When Cd4HgZnTe6 (No. 8) is calculated with SCAN+rVV10, the calculated widest gap near the Fermi level is 0.513 eV and the calculated gap between filled and empty levels is 0.513 eV.
We ran r2SCAN+rVV10 on a neutral interstitial krypton atom (Kr_i) in BeZnTe2 (No. 26) (supercell of 32 atoms) and found that its calculated widest gap near the Fermi level is 1.773 eV and its calculated gap between filled and empty levels is 1.773 eV.